Calculated properties

Q: What does HSE06 give for monoclinic Ag2Ga2S3Te (C2)?
A: The calculated VBM–CBM gap is 1.92 eV.